Simulation summary

PBEsol ΔSCF on r²SCAN+rVV10 geometries run on amorphous SiO2 with 4.1 Si-CH3 per nm², surface O atom (bonded to 2 Si, and to Al of the adsorbate; 1.5 Å below the adsorbate-free surface's top heavy atom) beside intact adsorbed AlEt3, coverage 0.69 per nm² (remark: its lab check passed, but had no case like this; one small patch, and a learned potential made the glass; at best metastable, as a reacted form is lower) finished: binding energy Eb of the oxygen 1s level with respect to the vacuum level of the surface without adsorbates (calibrated to one measured line) = 537.79 eV, O 1s chemical shift referenced to the substrate's own O 1s line = 0.48 eV